crystal & symmetry & theory & result \\
\hline
NaAlSnPbO$_6$ & R3 & SevenNet-0 (machine-learned potential) & formation energy per atom -1.8 eV per atom \\
Sc$_4$Ir$_3$RhPt$_4$Zn$_4$ & P$\bar{4}$3m & OFR2 & DOS within ~0.4 eV of E$_F$ 0.386 states/eV per atom \\